Simulation summary

Task: estimate the ωB97M-V/SMD//B3LYP-D4 result for the aqueous oxidation of the Ge-H bond of GeH(SiH3)2-H (a SiGe cluster model) by H2O2 with F⁻ (microsolvated by 3 additional waters, 1 M etchant with its components preassociated, oxidation in a single step) (remark: this method missed its lab check; probably too high, as this functional overestimates saddles with a long O-O bond).
Answer: electronic energy of the transition state relative to the separated reactants (Ge-O forms, H-O forms, Ge-H breaks, O-O breaks and H transfer) 124.8 kJ/mol

Task: estimate the RPBE ΔSCF on r2SCAN+rVV10 geometries result for a Si atom (bonded to N and 3 C) of intact adsorbed SiMe3(NH2) on bare Cu(111) slab (surface coverage 1.14 nm⁻²) (remark: not checked against measurements; the hole is probably overscreened in this small cell).
Answer: core-level Si 2p3/2 binding-energy shift (relative to Si bonded to N and 3 C in gaseous SiMe3(NH2), after adding the adsorbate-free surface's work function) -0.18 eV

Q: What does LAK on r2SCAN geometries give for a Zn atom (bonded to 4 O; 3.78 Å from the defect) at interstitial H (charge +1; as a hydroxyl; nearest metals Ga at 2.3 Å, Ga at 2.4 Å, Ga at 2.6 Å, Ga at 3.3 Å and Ga at 3.3 Å) in amorphous oxide of Ga and Zn in the atomic ratio 2:1 (remark: such values missed their lab check; a learned potential made the glass)?
A: The ⁶⁷Zn quadrupolar coupling constant C_Q is 44.6 MHz.

Task: estimate the ωB97X-D3(BJ) result for the transition state of the gas-phase oxidative addition Ru(C6H6) + HBr → RuH(C6H6)Br (singlet path) (remark: spin-contaminated).
Answer: absolute frequency of the imaginary mode 522 1/cm, Σq_Hirshfeld (atoms of reactant 1) -0.13 e and absolute net spin population of the first-reactant fragment 0.01

Q: What does RPBE + harmonic transition-state theory on rescaled rev-vdW-DF2 geometries and vibrations give for diffusion of subsurface Cl toward the Ni/Si-terminated NiSi(111) surface (axes b < a < c, 1.3 Cl atoms/nm², from its most stable site 2.15 to 4.3 Å deep to that on the surface) (remark: not checked against measurements; a whole plane shifted sideways, so it may depend on the slab's size; metastable, as a structure with a displaced host atom lies over 1 eV lower; rough, as the saddle is mainly a motion of other atoms; the saddle leads to a state with a displaced host atom; almost no barrier, so only a formal rate)?
A: The base-10 logarithm of the rate constant in s⁻¹ at 200 °C is 12.4, the base-10 logarithm of the rate constant in s⁻¹ at 300 °C is 12.4 and the base-10 logarithm of the rate constant in s⁻¹ at 400 °C is 12.4.

Q: What does ωB97X-D3(BJ) give for gaseous As(NH2)(OtBu)2⁺ (doublet, cation of: aminobis(tert-butoxy)arsine)?
A: The stockholder (Hirshfeld) charge on As is 0.63 e, the Hirshfeld charge of the amido ligand is 0.13 e, the least positive Hirshfeld charge on one tert-butoxo ligand is 0.11 e, the most positive Hirshfeld charge on one tert-butoxo ligand is 0.13 e, the Hirshfeld spin population on the As atom is 0.42 and the Hirshfeld spin population of the amido group is 0.23.

Task: estimate the RPBE on r2SCAN geometries result for V migration by the vacancy mechanism in IrSi (Pnma) (on Ir's site, paired with a vacancy of Ir, axes b < a < c, rich limits set by the pure elements or spontaneous vacancies, ignoring other compounds) (remark: the same calculation in r2SCAN missed its lab check; an upper bound; diffusion in real samples may be far faster).
Answer: Q with thermal equilibrium vacancies (Ir-rich limit) 4.40 eV and Q with thermal equilibrium vacancies (Si-rich limit) 3.07 eV

Q: What does r2SCAN+rVV10//rev-vdW-DF2 give for the reaction Cu(acac)2* → Cu(CH3C(O)CHC(CH2)O)(acac)* + H* on Al-terminated θ-CuAl2(001) (acac: acetylacetonate) (remark: the same calculation in rev-vdW-DF2 missed its lab check; the surface itself rearranges; it probably has a faster way to split)?
A: The energy barrier for the surface reaction from the adsorbed initial state is 1.38 eV.

Q: What does r2SCAN+rVV10 give for the reaction Hf(NH2)* + 3 Cl* → Hf vacancy + HfCl3(NH2)(g) at a top Hf atom (originally bonded to 4 O and 3 Cl) on Cl-terminated (-111) surface of monoclinic HfO2 with 9.2 Cl atoms per nm² (cell area 1.31 nm²) (remark: not checked against measurements; a state may be metastable; includes the strain of a crowded layer; may include a rearrangement of the surface)?
A: The desorption energy (E_des) of the etch product is 2.34 eV.

Q: What does PBEsol ΔSCF on r2SCAN+rVV10 geometries give for a Zr atom (in C7H11NZr; bonded to N and 5 C, and to 3 O of the surface) of the adsorbed product of the step O-H* + O-Zr(C5H5)(NMe2)2* → (O)2Zr(C5H5)(NMe2)* + HNMe2 (earlier: ZrCp(NMe2)3 binds at O-H and loses NMe2 as HNMe2) on amorphous InGaZnO4 with 6.9 OH groups/nm² (surface coverage 0.86 nm⁻²) (remark: not checked against measurements; one small patch, and a learned potential made the glass; the surface is metastable, as it has a lower form; the product may have lower forms; less sure for a transition metal in a compound)?
A: The core-electron binding-energy shift, Zr 3d5/2, relative to Zr bonded to 3 N and 5 C in ZrCp(NMe2)3 gas is 0.71 eV.

Q: What does LC-ωPBE-D3(BJ)/SMD//B3LYP-D4 with no outer waters give for the aqueous conversion of [La(NH2OH)(OH)(H2O)6]²⁺ (square antiprismatic, singlet, ligand bound by 1 amine N, protonated at O on N) to [La(NH2O)(H2O)7]²⁺ (capped square antiprismatic, singlet, ligand bound by 1 O on N and 1 amine N) (balanced by liquid water; ligand, in any protonation state: hydroxylamine) (remark: not checked against measurements)?
A: The standard free energy change ΔG° at 25 °C is -0.4 kJ mol⁻¹.

Task: estimate the r2SCAN result for Na on Nb's site in amorphous Ni60Nb40 (mean over sites) (remark: a learned potential made the glass).
Answer: Na Bader charge 0.73 e, Bader atomic volume of Na 7.1 Å3, magnetic moment of Na 0 μ_B and nearest-neighbor distance of Na 2.65 Å

Task: estimate the PBEsol ΔSCF on HSE06 geometries result for a Ga atom (bonded to 3 O at 1.78 to 1.81 Å and 1 F at 1.90 Å; bonded to the added F; 0.9 Å into the amorphous In3GaZn2O8 from the interface) at an O vacancy with added F (charge +1; 1.2 Å into the amorphous In3GaZn2O8 from the interface) in a stack of Al2O3 on In3GaZn2O8 (both amorphous) (remark: atoms' shifts narrowly missed their lab check; one small model of the interface).
Answer: Ga 2p core-level shift with respect to the mean binding energy in the interior of a-In3GaZn2O8 without the defect 0.35 eV, initial-state contribution to the Ga 2p core-level shift relative to the mean line position inside defect-free amorphous In3GaZn2O8 0.06 eV and final-state term in ΔEB(Ga 2p), taking the interior mean of the defect-free amorphous In3GaZn2O8 as zero 0.29 eV

Q: What does r2SCAN give for Th segregated to a substitutional site at the Σ5 (210)[001] STGB in fcc Ir (1 Th/(0.17 nm² GB), tension ⊥ GB, T = 0 K, fixed lateral cell, 30-site bicrystal, min. width 3.9 Å, GB–GB distance 13 Å, ε vs. clean bicrystal length, tension > 0)?
A: The σnn(ε = 21%) is 22.7 GPa.

Q: What does r2SCAN on r2SCAN+rVV10 geometries give for a C atom (in CH3O; bonded to 3 H and O) of the adsorbed product of the step OH* + MeOH → OMe* + H2O on hydroxylated β-Ga2O3(010) (5.8 terminal OH/nm², 5.8 bridging OH/nm²) (surface coverage 0.73 nm⁻²) (remark: the product may have lower forms)?
A: The initial-state Bader charge of C (no core hole) is 0.48 e, the final-state partial charge on C from Bader analysis, including the charge of the core hole is -0.58 e and the Bader electron gain ΔN of the adsorbate in response to core ionization (overestimates the transferred charge) is 0.17.

Q: What does r2SCAN give for C substituting for O near the a-HfO2/a-InGa3Zn2O8 interface (at a depth of 0.1 Å in amorphous HfO2 from interface 1) (remark: one site in one model; a metastable level in HSE06; includes a wider rearrangement of the stack; its depth differs with its charge; the same calculation in HSE06 missed its lab check)?
A: The E(+3/+2) − EV, with EV of amorphous InGa3Zn2O8 is 1.62 eV.

Q: What does binary-encounter-Bethe (BEB) theory on G0W0 levels//ωB97X-D3(BJ) give for gaseous AlCl(NMe2) (name: chloro(dimethylamido)aluminium) (remark: not checked against measurements)?
A: The total electron impact ionisation cross-section at 70 eV is 15.2 Å², the total electron impact ionisation cross-section at 100 eV is 14.5 Å², the total electron impact ionisation cross-section at 200 eV is 11.1 Å², the total electron impact ionisation cross-section at 500 eV is 6.38 Å² and the total electron impact ionisation cross-section at 1000 eV is 3.82 Å².

Task: estimate the harmonic transition-state theory on rev-vdW-DF2 result for the reaction Ru(cymene)(tmm)* → Ru(cyclo[C(CH(CH3)2)CHCHC(CH2)CHCH])(tmm)* + H* on Ru(0001) precovered with 3.8 NH per nm² (1.59 nm² cell, cymene: p-cymene, tmm: trimethylenemethane) (remark: this method missed its lab check on clean surfaces' barriers; may be too fast, as any rise to the separated fragments isn't counted).
Answer: log10 k_fwd (s⁻¹) at 200 °C 11.5, log10 k_fwd (s⁻¹) at 300 °C 11.8 and log10 k_fwd (s⁻¹) at 400 °C 12.0

Task: estimate the HSE06 on r2SCAN geometries result for an O atom (bonded to 3 Ga at 1.90 to 1.98 Å) in amorphous oxide of Ga and Zn in the atomic ratio 5:1 (melt-quench model no. 6, without defects) (remark: such values missed their lab check; a learned potential made the glass).
Answer: ¹⁷O quadrupole coupling constant (C_Q) 3.51 MHz

Task: estimate the TASK on r2SCAN geometries result for anatase TiO2:H (I41/amd) with H_O on 3.12% of O sites, 1.8×10²¹ cm⁻³ (neutral dopants in a periodic supercell, undoped r2SCAN lattice parameters, without SOC) (remark: the same calculation in HSE06 missed its lab check; the Fermi level is uncertain).
Answer: EF − EV 3.589 eV

Q: What does LAK on r2SCAN geometries give for an O atom (bonded to 3 In and 1 Ga; 3.39 Å from the defect) at interstitial H (charge +1; as a hydroxyl; nearest metals In at 2.4 Å, In at 2.4 Å, In at 2.7 Å, Ga at 2.7 Å and Ga at 2.9 Å) in amorphous oxide of In and Ga in the atomic ratio 2:1 (remark: such values missed their lab check; a learned potential made the glass)?
A: The ¹⁷O quadrupole coupling constant (C_Q) is -2.49 MHz.

Q: What does r2SCAN give for cubic RuSi (Pm-3m, no. 221) (pure shear stress on the (123) plane in the [-1-11] direction) (remark: past the first instability in r2SCAN)?
A: The volumetric strain at a shear strain of 17.5% is 1.9 %, the volumetric strain at a shear strain of 21% is 2.4 % and the volumetric strain at a shear strain of 24.5% is 2.9 %.

Q: What does HSE06 on r2SCAN geometries give for an O atom (bonded to 2 In and 3 Zn; to 2 In and 1 Zn without the defect; 3.03 Å from the defect) at an O vacancy holding one H (charge +1; as H on metal; the missing O was bonded to 1 In and 3 Zn; nearest metals Zn at 2.1 Å, Zn at 2.2 Å, Zn at 2.4 Å, In at 2.4 Å and Zn at 3.1 Å) in amorphous In-Zn oxide (In:Zn = 1:5) (remark: such values missed their lab check; a learned potential made the glass)?
A: The ¹⁷O quadrupole coupling constant (C_Q) is 4.03 MHz.

Task: estimate the one-shot HSE06 on r2SCAN+rVV10 orbitals and geometries result for an isolated ZnO(0001) slab of 7 cation planes built from the P6_3mc wurtzite phase (2 × 2, OH⁻ and H⁺ adsorbed on the positive and negative faces respectively, 2 of each per cell, 1 Be for Zn per 36 Å² cell in the outermost cation layer on the positive side) (remark: the same calculation in r2SCAN+rVV10 missed its lab check).
Answer: segregation energy of beryllium relative to the middle of the film, negative if favourable -0.299 eV per Be

Task: estimate the HSE06 result for a V_O + NH complex near the a-HfO2/a-In2O3 interface (at a depth of 0.6 Å in amorphous In2O3 from interface 1) (remark: one site in one model; the passivant doesn't stay bonded at the defect; the defect moves or rebonds away from this site; this method missed its lab check).
Answer: a_iso (14N, atom with the most spin, q = +5) 40.9 MHz

Task: estimate the r2SCAN result for La diffusing by the vacancy mechanism in hexagonal MoP (P-6m2, no. 187) (substitutional on the Mo site, paired with a Mo vacancy, chemical potentials limited by the elemental phases or spontaneous vacancy formation, competing compounds neglected) (remark: this method missed its lab check; a structure wasn't relaxed in its final electronic state; a saddle isn't fully relaxed; an upper bound; diffusion in real samples may be far faster).
Answer: Q with thermal equilibrium vacancies (Mo-rich limit) 5.79 eV and Q with thermal equilibrium vacancies (P-rich limit) 4.38 eV

Q: What does r2SCAN give for interstitial hydrogen close to the interface of m-HfO2(001) with amorphous SiO2 (within amorphous SiO2, 0.2 Å off interface 2, attached to 1 O in charge state q = +2, to 1 Hf and 1 Si in charge state q = -1) (remark: one site in one model; one charge is only metastable; the same calculation in HSE06 missed its lab check)?
A: The thermodynamic transition level ε(+2/+1) referenced to the valence band maximum of monoclinic HfO2 is -0.99 eV.

Q: What does PBEsol ΔSCF on r2SCAN+rVV10 geometries give for a C atom (in C2H6N; bonded to 3 H and N; C-N 1.46 Å) of reacted W(NtBu)2(NMe2)2 (split into C10H24N3W (on Al and N) and C2H6N (on Al)) on bare AlN(10-10) (coverage 0.59 per nm²) (remark: its lab check passed, but had no case like this; other products may be lower)?
A: The C 1s BE (vs. E_vac of the adsorbate-free surface, one-point calibration to experiment) is 289.83 eV.

Task: estimate the transition-state theory with Eckart tunneling on PBE0-D3(BJ)//ωB97X-D3(BJ) result for the silyl-transfer reaction Ti(CH3)Cl3 + SiHCl3 → Ti(SiCl3)(CH3)Cl2 + HCl in the gas phase (remark: not checked against measurements).
Answer: common logarithm of the high-pressure limiting rate coefficient in cm³ molecule⁻¹ s⁻¹ at 100 °C -39.4, common logarithm of the high-pressure limiting rate coefficient in cm³ molecule⁻¹ s⁻¹ at 200 °C -34.3, common logarithm of the high-pressure limiting rate coefficient in cm³ molecule⁻¹ s⁻¹ at 300 °C -30.9 and common logarithm of the high-pressure limiting rate coefficient in cm³ molecule⁻¹ s⁻¹ at 400 °C -28.5

Q: What does harmonic transition-state theory on r2SCAN+rVV10//rev-vdW-DF2 give for the splitting of surface-bound SiH4 into adsorbed SiH3 and one hydrogen adatom on the silicon-terminated (110) face of Mo3Si precovered with 6.7 iodine atoms per square nanometer (A = 1.35 nm²) (remark: the same calculation in rev-vdW-DF2 missed its lab check on clean surfaces' barriers; an adsorbed state may be short-lived; the layer rearranges into a higher form than its reference, and a lower one may exist)?
A: The log10 k_fwd (s⁻¹) at 200 °C is 2.1, the log10 k_fwd (s⁻¹) at 300 °C is 3.6 and the log10 k_fwd (s⁻¹) at 400 °C is 4.6.

Q: What does LAK on r2SCAN geometries give for an O atom (bonded to 1 In and 3 Zn; 3.14 Å from the defect) at an O vacancy (charge 0; the missing O was bonded to 1 In and 3 Zn; nearest metals In at 1.8 Å, Zn at 1.9 Å, Zn at 2.1 Å, Zn at 2.7 Å and Zn at 3.7 Å) in a-In–Ga–Zn–O with cation ratio In:Ga:Zn = 5:1:6 (remark: such values missed their lab check; a learned potential made the glass)?
A: The ¹⁷O quadrupole coupling constant (C_Q) is 1.78 MHz.

Q: What does G0W0@ωB97X-D3(BJ)//ωB97X-D3(BJ) give for gaseous C2F5CN (name: pentafluoropropionitrile) (remark: not checked against measurements)?
A: The binding energy of occupied level 15, counted from the highest, with levels of like energy grouped is 29.7 eV, the binding energy of occupied level 16, counted from the highest, with levels of like energy grouped is 39.5 eV and the binding energy of occupied level 18, counted from the highest, with levels of like energy grouped is 41.0 eV.